Calculated properties

At the r²SCAN level, a Zn atom (neighbours O at 1.90, 1.93, 2.00 and 2.09 Å; nearest metal Ga at 2.85 Å; 5.06 Å from the defect) at an O vacancy (charge +1; the missing O was bonded to 2 Ga and 1 Zn; nearest metals Ga at 1.7 Å, Ga at 2.5 Å, Zn at 2.8 Å, Ga at 3.4 Å and Ga at 3.6 Å) in non-crystalline Ga-Zn oxide of metal composition Ga:Zn = 5:1 (remark: a learned potential made the glass; it may ionize in a larger cell; this form is never the stable one in HSE06) shows a spin-up minus spin-down s-electron count in the atomic PAW sphere of 0.005 electrons, a p component of the local spin magnetization in the PAW sphere of 0.002 electrons and a d spin density integrated over the atom's PAW sphere of 0.000 electrons.

According to LAK on r²SCAN geometries, a Zn atom (neighbours O at 1.90, 1.91 and 2.01 Å; nearest metal Ga at 2.84 Å; 1.97 Å from the defect) at an O vacancy (charge +1; the missing O was bonded to 1 Ga and 2 Zn; nearest metals Ga at 1.8 Å, Zn at 2.0 Å, Zn at 2.4 Å, Zn at 3.5 Å and Zn at 3.7 Å) in non-crystalline In–Ga–Zn oxide with [In]:[Ga]:[Zn] = 1:1:2 (remark: a learned potential made the glass; this form is never the stable one in HSE06) has a spin-up minus spin-down s-electron count in the atomic PAW sphere of 0.015 electrons, a p component of the local spin magnetization in the PAW sphere of 0.031 electrons and a d spin density integrated over the atom's PAW sphere of 0.021 electrons.

At the HSE06 on r²SCAN geometries level, an O atom (neighbours Ga at 1.86 Å (which has 4 O), In at 2.14 Å (4 O), In at 2.14 Å (5 O); 2.61 Å from the defect) at an O vacancy (charge +1; the missing O was bonded to 2 In, 1 Ga and 1 Zn; nearest metals Ga at 1.9 Å, Zn at 2.0 Å, In at 2.2 Å, In at 2.3 Å and Ga at 3.7 Å) in amorphous InGaZnO4 (cooled at 270 K/ps) (remark: a learned potential made the glass; it may ionize in a larger cell; this form is never the stable one in HSE06) shows a spin-up minus spin-down s-electron count in the atomic PAW sphere of 0.016 electrons and a p component of the local spin magnetization in the PAW sphere of 0.019 electrons.

At the r²SCAN level, a Zn atom (neighbours O at 1.93, 1.97, 2.06 and 2.19 Å; H at 1.72 Å; nearest metal Ga at 2.93 Å; 1.72 Å from the defect) at interstitial H (charge 0; as H on metal; nearest metals Zn at 1.7 Å, Ga at 2.3 Å, Ga at 2.6 Å, Ga at 2.9 Å and Ga at 3.0 Å) in amorphous In-Ga-Zn oxide (In:Ga:Zn = 1:2:1) (remark: a learned potential made the glass; this form is never the stable one in HSE06) shows a spin-up minus spin-down s-electron count in the atomic PAW sphere of -0.009 electrons, a p component of the local spin magnetization in the PAW sphere of 0.008 electrons and a d spin density integrated over the atom's PAW sphere of 0.076 electrons.

At the LAK on r²SCAN geometries level, an In atom (neighbours O at 2.11, 2.12, 2.17, 2.19 and 2.30 Å; nearest metal In at 3.17 Å; 7.27 Å from the defect) at an O vacancy holding one H (charge 0; as H on metal; the missing O was bonded to 2 In and 2 Zn; nearest metals In at 2.0 Å, Zn at 2.1 Å, In at 2.2 Å, Zn at 2.3 Å and Zn at 3.0 Å) in non-crystalline In-Zn oxide of metal composition In:Zn = 1:1 (remark: a learned potential made the glass; it may ionize in a larger cell; this form is never the stable one in HSE06) shows a spin-up minus spin-down s-electron count in the atomic PAW sphere of 0.004 electrons, a p component of the local spin magnetization in the PAW sphere of 0.002 electrons and a d spin density integrated over the atom's PAW sphere of 0.000 electrons.

According to r²SCAN, a Ga atom (neighbours O at 1.82, 1.88 and 1.90 Å; nearest metal Zn at 2.90 Å; 1.72 Å from the defect) with the most spin in its sphere at an O vacancy (charge +1; the missing O was bonded to 2 Ga and 1 Zn; nearest metals Ga at 1.7 Å, Ga at 1.7 Å, Zn at 2.0 Å, Zn at 3.1 Å and Zn at 3.5 Å) in non-crystalline In–Ga–Zn oxide with [In]:[Ga]:[Zn] = 1:3:6 (remark: a learned potential made the glass; this form is never the stable one in HSE06) has a spin-up minus spin-down s-electron count in the atomic PAW sphere of 0.135 electrons, a p component of the local spin magnetization in the PAW sphere of 0.124 electrons and a d spin density integrated over the atom's PAW sphere of 0.003 electrons.

At the LAK on r²SCAN geometries level, a Ga atom (neighbours O at 1.92, 1.94, 1.94 and 2.03 Å; nearest metal Zn at 2.80 Å; 1.77 Å from the defect) with the most spin in its sphere at an O vacancy (charge +1; the missing O was bonded to 1 In, 1 Ga and 2 Zn; nearest metals Ga at 1.8 Å, Zn at 2.2 Å, In at 2.5 Å, Zn at 2.6 Å and Zn at 3.2 Å) in non-crystalline In–Ga–Zn oxide with [In]:[Ga]:[Zn] = 1:1:4 (remark: a learned potential made the glass; this form is never the stable one in HSE06) shows a spin-up minus spin-down s-electron count in the atomic PAW sphere of 0.087 electrons, a p component of the local spin magnetization in the PAW sphere of 0.075 electrons and a d spin density integrated over the atom's PAW sphere of 0.013 electrons.

At the r²SCAN level, an In atom (neighbours O at 2.12, 2.16, 2.17 and 2.26 Å; nearest metal In at 3.16 Å; 1.87 Å from the defect) with the most spin in its sphere at an O vacancy (charge +1; the missing O was bonded to 2 In and 1 Ga; nearest metals In at 1.9 Å, Ga at 2.2 Å, In at 2.2 Å, Zn at 3.8 Å and In at 3.9 Å) in non-crystalline In–Ga–Zn oxide with [In]:[Ga]:[Zn] = 2:1:1 (remark: a learned potential made the glass; this form is never the stable one in HSE06) shows a spin-up minus spin-down s-electron count in the atomic PAW sphere of 0.117 electrons, a p component of the local spin magnetization in the PAW sphere of 0.100 electrons and a d spin density integrated over the atom's PAW sphere of 0.000 electrons.

At the r²SCAN level, an In atom (neighbours O at 2.12, 2.12, 2.14, 2.18 and 2.53 Å; H at 2.23 Å; nearest metal In at 3.37 Å; 2.23 Å from the defect) at interstitial H (charge 0; as H on metal; nearest metals Zn at 1.7 Å, In at 2.2 Å, In at 2.8 Å, In at 3.0 Å and Ga at 3.2 Å) in non-crystalline In–Ga–Zn oxide with [In]:[Ga]:[Zn] = 10:1:1 (remark: a learned potential made the glass; the structure isn't a minimum in HSE06; this form is never the stable one in HSE06) shows a spin-up minus spin-down s-electron count in the atomic PAW sphere of -0.003 electrons, a p component of the local spin magnetization in the PAW sphere of 0.000 electrons and a d spin density integrated over the atom's PAW sphere of 0.005 electrons.

At the LAK on r²SCAN geometries level, an O atom (neighbours Ga at 1.83 Å (which has 4 O), Zn at 2.05 Å (4 O), In at 2.15 Å (6 O); H at 2.27 Å; 2.27 Å from the defect) at interstitial H (charge 0; as H on metal; nearest metals In at 1.9 Å, Ga at 2.0 Å, Zn at 2.4 Å, In at 3.5 Å and Zn at 3.6 Å) in non-crystalline In–Ga–Zn oxide with [In]:[Ga]:[Zn] = 3:1:1 (remark: a learned potential made the glass; the structure isn't a minimum in HSE06; this form is never the stable one in HSE06) shows a spin-up minus spin-down s-electron count in the atomic PAW sphere of 0.003 electrons and a p component of the local spin magnetization in the PAW sphere of 0.069 electrons.

According to LAK on r²SCAN geometries, an O atom (neighbours Ga at 1.85 Å (which has 4 O), Ga at 1.87 Å (3 O), Ga at 2.00 Å (5 O); 2.74 Å from the defect) at an O vacancy (charge +1; the missing O was bonded to 3 Ga; nearest metals Ga at 1.6 Å, Ga at 1.9 Å, Ga at 2.7 Å, Zn at 3.2 Å and Zn at 3.2 Å) in non-crystalline Ga-Zn oxide of metal composition Ga:Zn = 1:1 (remark: a learned potential made the glass; this form is never the stable one in HSE06) has a spin-up minus spin-down s-electron count in the atomic PAW sphere of 0.007 electrons and a p component of the local spin magnetization in the PAW sphere of 0.083 electrons.

According to HSE06 on r²SCAN geometries, an O atom (neighbours Zn at 2.01 Å (which has 4 O), Zn at 2.04 Å (4 O), In at 2.12 Å (5 O), In at 2.26 Å (6 O); H at 2.17 Å; 2.17 Å from the defect) at interstitial H (charge 0; as H on metal; nearest metals Zn at 1.8 Å, In at 2.3 Å, In at 2.8 Å, Zn at 3.0 Å and Ga at 3.1 Å) in non-crystalline In–Ga–Zn oxide with [In]:[Ga]:[Zn] = 3:1:2 (remark: a learned potential made the glass; the structure isn't a minimum in HSE06; this form is never the stable one in HSE06) has a spin-up minus spin-down s-electron count in the atomic PAW sphere of 0.008 electrons and a p component of the local spin magnetization in the PAW sphere of 0.146 electrons.

According to r²SCAN, an O atom (neighbours Zn at 2.05 Å (which has 4 O), In at 2.30 Å (5 O), In at 2.33 Å (5 O); H at 0.972 Å; 0.97 Å from the defect) at an O vacancy holding two H (charge +1; as one H on metal and a hydroxyl; the missing O was bonded to 2 In and 1 Ga; nearest metals Ga at 1.9 Å, In at 2.4 Å, In at 2.5 Å, Zn at 3.2 Å and Zn at 3.7 Å) in amorphous In-Ga-Zn oxide (In:Ga:Zn = 5:1:6) (remark: a learned potential made the glass; this form is never the stable one in HSE06) has a spin-up minus spin-down s-electron count in the atomic PAW sphere of 0.004 electrons and a p component of the local spin magnetization in the PAW sphere of 0.039 electrons.

At the LAK on r²SCAN geometries level, an O atom (neighbours Zn at 1.94 Å (which has 4 O), Zn at 1.97 Å (4 O), Zn at 2.00 Å (4 O), In at 2.21 Å (4 O); 2.72 Å from the defect) at an O vacancy (charge +1; the missing O was bonded to 2 In and 2 Zn; nearest metals In at 1.8 Å, Zn at 2.3 Å, In at 2.6 Å, Zn at 3.2 Å and Zn at 3.3 Å) in non-crystalline In-Zn oxide of metal composition In:Zn = 1:3 (remark: a learned potential made the glass; it may ionize in a larger cell; this form is never the stable one in HSE06) shows a spin-up minus spin-down s-electron count in the atomic PAW sphere of 0.007 electrons and a p component of the local spin magnetization in the PAW sphere of 0.061 electrons.

At the LAK on r²SCAN geometries level, an In atom (neighbours O at 2.10, 2.16, 2.19, 2.20 and 2.23 Å; nearest metal Zn at 2.95 Å; 2.63 Å from the defect) at an O vacancy holding one H (charge 0; as H on metal; the missing O was bonded to 1 In and 3 Zn; nearest metals In at 1.9 Å, Zn at 1.9 Å, In at 2.4 Å, In at 2.6 Å and Zn at 3.2 Å) in non-crystalline In-Zn oxide of metal composition In:Zn = 1:2 (remark: a learned potential made the glass; it may ionize in a larger cell; this form is never the stable one in HSE06) shows a spin-up minus spin-down s-electron count in the atomic PAW sphere of 0.000 electrons, a p component of the local spin magnetization in the PAW sphere of 0.000 electrons and a d spin density integrated over the atom's PAW sphere of 0.002 electrons.

At the LAK on r²SCAN geometries level, a Zn atom (neighbours O at 1.91, 1.93, 2.05 and 2.08 Å; nearest metal Zn at 2.92 Å; 4.96 Å from the defect) at an O vacancy holding one H (charge 0; as H on metal; the missing O was bonded to 2 Ga and 2 Zn; nearest metals Ga at 1.8 Å, Zn at 2.6 Å, Zn at 2.8 Å, Zn at 3.3 Å and Ga at 3.4 Å) in non-crystalline Ga-Zn oxide of metal composition Ga:Zn = 1:2 (remark: a learned potential made the glass; this form is never the stable one in HSE06) shows a spin-up minus spin-down s-electron count in the atomic PAW sphere of -0.002 electrons, a p component of the local spin magnetization in the PAW sphere of -0.003 electrons and a d spin density integrated over the atom's PAW sphere of 0.002 electrons.